- gas-phase protolysis SiH(N(CH3)2)(OCH3)2 + CH3OH → Si(N(CH3)2)(OCH3)3 + H2: ωB97X-D3(BJ) Si-O distance (new bond, first product) 1.63 Å, Mayer's bond order for the new silicon-oxygen bond in the first-listed product 1.21, Hirshfeld stockholder charge on the first product's silicon atom 0.53 e, H–H bond distance (new bond, second product) 0.76 Å, Mayer bond order of the newly formed hydrogen–hydrogen bond in the second product 1.00
- wurtzite ZnO (P63mc), complex of S at the O position and Na at the Zn position, charge +1, C1 symmetry, local vibrational mode: the highest of 3 found about its light atoms, mainly a stretch of O-S: r2SCAN (remark: its lab check passed, but had no case like this) Δω_harm (³²S → ³⁴S, defect S atom) -5.2 1/cm, Δω_harm (¹⁶O → ¹⁸O at an O site 1.72 Å from the defect S) -22.8 1/cm
- Be-Si co-doped h-BN-like AlN (4.17% Be, 4.17% Si of cation sites), constrained to be planar, fully relaxed, single Al44Be2Si2N48 SQS: r²SCAN+rVV10 volume/cation 19.13 Å³, c/a 1.270
- amorphous In-Ga oxide (In:Ga = 3:1), In atom (bonded to 6 O at 2.13 to 2.33 Å), defect-free, quenched sample 7: HSE06 on r²SCAN geometries (remark: such values missed their lab check, which had only other elements; a learned potential made the glass; the sign means little, as η is near 1) ¹¹⁵In C_Q 217 MHz
- non-crystalline MgAl2O4, one Kr atom: PBE0-D3(BJ) on r²SCAN+rVV10 geometries (remark: not checked against measurements; a learned potential made the glass; in some cells a lower path may be missing, or the top is approximate, as no saddle converged) gas permeation barrier, taken as the maximum insertion energy along the easiest path through the glass with respect to the free gas (median of 5 supercells) 5.51 eV, median diffusion barrier over 5 cells (highest point on the lowest-barrier path through the glass, relative to the lowest-energy site) 3.88 eV
- a-InGaZnO (In:Ga:Zn = 2:3:1), O atom (bonded to 2 Ga and 1 Zn; to 1 In, 1 Ga and 1 Zn without the defect; 3.40 Å from the defect) at an O vacancy with one H 3.9 Å away (charge -1; as H on metal; the missing O was bonded to 1 In, 2 Ga and 1 Zn; the metals nearest to the vacant site are Zn at 1.5 Å, Ga at 1.8 Å, Ga at 2.1 Å, Zn at 2.6 Å and In at 3.6 Å): r2SCAN (remark: such values missed their lab check; a learned potential made the glass; metals trap two of the electrons, and in HSE06 such forms are almost never as stable as charge +1) nuclear quadrupole coupling constant C_Q of ¹⁷O 5.00 MHz, electric-field-gradient (EFG) asymmetry η 0.28
- the gas-phase silylation Ni(Me-amd)2 + Si2H6 → Ni(Me-amd)(SiH3) + SiH3N(C(CH3)(NCH3))(CH3), Me-amd: N,N'-dimethylacetamidinate: PW6B95-D3(BJ)//ωB97X-D3(BJ) (remark: not checked against measurements; spin-contaminated; a far lower saddle may exist) relative enthalpy ΔH of the singlet TS in step 1 of 2 at 298 K (separated reactants as zero) 56.5 kJ/mol
- cubic SrTiO3 (Pm-3m) containing 1.0×10²¹ cm⁻³ substitutional Y on Sr sites (6.25% site fraction), periodic charge-neutral doping, pristine r2SCAN lattice constants, SOC not included: r2SCAN (remark: not checked against measurements; forms that distort the whole host were lower) carrier group velocity at the Fermi surface divided by that of the pristine host band, corrected for the array's zone folding 0.98, Bloch spectral weight of the unfolded band at the Fermi level EF 99 %, fraction of the band's weight on yttrium at the Fermi surface 0.3 %, pre-doping band weight on the replaced atom at EF 0.1 %
- amorphous In-Zn oxide (In:Zn = 1:3), Zn atom (neighbours O at 1.85, 1.90 and 1.94 Å; nearest metal Zn at 2.73 Å; 2.59 Å from the defect) at an O vacancy (charge +2; the missing O was bonded to 1 In and 3 Zn; nearest metals Zn at 2.3 Å, In at 2.3 Å, Zn at 2.6 Å, Zn at 2.7 Å and Zn at 2.7 Å): HSE06 ΔSCF on r²SCAN geometries (remark: not checked against measurements; a learned potential made the glass; without the cell's charged background, about 0.2 eV higher per unit of positive charge) ΔBE(Zn 2p) relative to the Zn mean in the defect-free film 0.53 eV
- GaN (space group P63mc) doped with 1.2×10²¹ cm⁻³ Ti (2.78% of the Ga sublattice), q = 0 dopants in a periodic supercell, undoped-host r2SCAN lattice parameters, site symmetry Cs, scalar-relativistic: TASK on r²SCAN geometries (remark: the same calculation in HSE06 missed its lab check; another form is close in energy, and other methods may prefer it; dopant states pin the Fermi level, so the carrier count is an estimate) calculated doping-induced band gap change between the host-like band edges 0.114 eV
- amorphous Ga-Zn mixed oxide with a molar Ga-to-Zn ratio of 1:5, Zn atom (neighbours O at 1.90, 1.94 and 2.01 Å; nearest metal Ga at 2.86 Å; 1.89 Å from the defect) at an O vacancy holding one H (charge 0; as H on metal; the missing O was bonded to 1 Ga and 2 Zn; nearest metals Ga at 1.6 Å, Zn at 1.9 Å, Zn at 1.9 Å, Zn at 2.9 Å and Ga at 3.2 Å): HSE06 on r²SCAN geometries (remark: a learned potential made the glass; it may ionize in a larger cell; this form is never the stable one in HSE06) l = 0 component of the spin population in the atom's PAW augmentation sphere 0.029 electrons, p-electron spin moment of the atom within its PAW sphere 0.035 electrons, d-projected spin population within the atomic PAW sphere 0.010 electrons
- baddeleyite (ZrO2), Ir at the Zr position, M_tot = 2 μ_B at q = +1, M_tot = 1 μ_B at q = 0: DD-r²SCAN (remark: the spin is unsure; such values missed their lab check) PL band width W(0 K) for electron capture by the +1 state 0.53 eV
- bare Pd(111), C atom (bonded to 3 H and C) of intact adsorbed EtOH, coverage 0.95 per nm²: r²SCAN ΔSCF on r²SCAN+rVV10 geometries EB(C 1s) (EF = 0, calibrated to one experimental line) 284.26 eV
- amorphous In-Zn mixed oxide with a molar In-to-Zn ratio of 5:1, O atom (bonded to 3 In and 1 Zn; 3.11 Å from the defect) at interstitial H (charge -1; as H on metal; nearest metals In at 1.7 Å, In at 1.8 Å, In at 2.7 Å, Zn at 3.4 Å and Zn at 3.6 Å): r2SCAN (remark: not checked against measurements; a learned potential made the glass; usually not the lowest form at this charge; without the cell's charged background, about 0.2 eV higher per unit of positive charge; with the core hole its sign may differ) initial-state ΔBE(O 1s) vs. the O mean in the defect-free film 0.32 eV, O 1s binding energy shift without final-state effects, relative to the same atom in the absence of the defect 0.00 eV
- hydroxylated α-cristobalite SiO2(101) (single silanols, 4.9 OH/nm²), band of the O-H stretch of OH bonded to Hf and Ti (one mode per cell) at the reacting site after the step Hf-O-H* + TiCl4 → Hf-O-TiCl3* + HCl (earlier: HfCl4 binds at O-H and loses Cl as HCl, then H2O replaces the grafted group's Cl with OH, releasing HCl (three times)), 1.6 nm² surface cell: PBEsol (remark: not checked against measurements; the product may have lower forms; rough, from few k-points) per-cell infrared absorption intensity summed over x and y in the surface plane 120 km/mol
- (0001)-oriented LaF3 surface, ligand transfer F* + Zn(CH3)2 → CH3* + ZnF(CH3), which hands CH3 to a top La atom (originally bonded to 9 F), 1.33 nm² supercell: transition-state theory on rev-vdW-DF2//r²SCAN+rVV10 (remark: r2SCAN+rVV10 missed its lab check on barriers; a lower path may exist; the products lie above the transition state) lg(r/s⁻¹) per free surface site at 150 °C, starting from the gas at a pressure of 1 Torr -15.6, lg(r/s⁻¹) per free surface site at 250 °C, starting from the gas at a pressure of 1 Torr -12.3, lg(r/s⁻¹) per free surface site at 350 °C, starting from the gas at a pressure of 1 Torr -10.0, log10 k_ads→TS (s⁻¹) at 150 °C, adsorbed state as reactant -8.5, log10 k_ads→TS (s⁻¹) at 250 °C, adsorbed state as reactant -4.3, log10 k_ads→TS (s⁻¹) at 350 °C, adsorbed state as reactant -1.5